First-principles data

MS1 run on rhombohedral trinickel diselenide (101̄0) surface (R32), slab thickness = 8.6 Å finished: vacuum work function = 4.84 eV
DFT (PBEsol) run on CsMo3Te3, (10-10) film, about 9 Å thick, with Rb for the outermost Cs (remark: doubtful) finished: vacuum work function = 3.02 eV
DFT (PBEsol) run on WRu₂ (001) surface (I4₁/amd), slab thickness = 17.6 Å finished: vacuum work function = 5.00 eV
DFT (PBEsol) run on Ti₃Ru₂ (110) surface (P4/mmm), slab thickness = 8.6 Å finished: vacuum work function = 4.45 eV
DFT (PBEsol) run on LaIr2GeSi (I4mm), (100) surface, 4.1 Å film (remark: doubtful) finished: vacuum work function = 4.15 eV
r2SCAN+D3(BJ) run on Au₃InSb₂ (100) surface (I4/mmm), slab thickness = 7.9 Å finished: vacuum work function = 4.69 eV
GAM run on InSnBi, thin (100)-oriented layer, approximately 9 Å thick finished: vacuum work function = 3.80 eV
HSE06 hybrid DFT run on Cr₄AlTe₈ (001) surface (F4̄3m), slab thickness = 5.5 Å (remark: doubtful: this k-mesh is coarse for a metal) finished: vacuum work function = 5.29 eV
HSEsol run on AgAl₇ (112̄0) surface (R3̄m), slab thickness = 7.2 Å finished: vacuum work function = 4.06 eV
DFT (PBEsol) run on SrPtAuSn₂, thin (100)-oriented layer, ≈9-Å-thick layer with the outermost Sn substituted by Pb, indices in the ordered crystal's lattice basis finished: vacuum work function = 3.85 eV
BEEF-vdW run on BaCo2N2, (101) film, about 8 Å thick (on the ordered crystal's own axes), with Zn for the outermost Co finished: vacuum work function = 3.68 eV
HISS run on Ni₄Zn, thin (110)-oriented layer, ~12 Å thick ({210} of the parent cubic lattice), outermost Ni replaced by Cu (remark: doubtful) finished: vacuum work function = 4.00 eV
DFT (PBEsol) run on Ti₅Ru₆Sb (001) surface (Immm), slab thickness = 13.0 Å finished: vacuum work function = 4.70 eV
DFT-LDA run on BaRhGe₃ (100) surface (I4mm), slab thickness = 11.3 Å finished: vacuum work function = 3.51 eV
N12 run on TiPo (101̄0) surface (P6₃/mmc), slab thickness = 12.9 Å finished: vacuum work function = 3.57 eV
rMS-RPBEl run on Zr₈Si (001) surface (I4/mmm), slab thickness = 8.4 Å finished: vacuum work function = 3.48 eV
r2SCAN+SOC run on ScZrRuGa (P4mm), (110) surface, 9.2 Å film finished: vacuum work function = 4.17 eV
DFT (PBEsol) run on Ta2WGe3Si3 (C2), (001) surface, 6.6 Å film finished: vacuum work function = 4.19 eV
DFT (PBEsol) run on MoSiC₂ (112̄0) surface (R3m), slab thickness = 4.6 Å finished: vacuum work function = 4.72 eV
TM run on ZrVTe₄ (P2/m), free-standing 2D crystal, 1-layer finished: vacuum work function = 4.98 eV
DFT-LDA run on YIr₂O₆, thin (112̄0)-oriented layer, slab thickness of about 10 Å, surface indexed in the ordered cell (remark: not the ground state) finished: vacuum work function = 5.83 eV
DFT (PBEsol) run on LaCo₂ (112̄0) surface (P6/mmm), slab thickness = 7.8 Å finished: vacuum work function = 3.36 eV
HSEsol run on SrZn₂Sn₂ (100) surface (P2₁/m), slab thickness = 18.7 Å finished: vacuum work function = 3.65 eV
r2SCAN meta-GGA run on Sc4STe5 (C2/m), (100) surface, 8.4 Å film finished: vacuum work function = 4.96 eV